Computed values

1. Sr6Co2C6P5N in Pm, no. 6: DFT (r2SCAN) formation enthalpy -0.4 eV atom⁻¹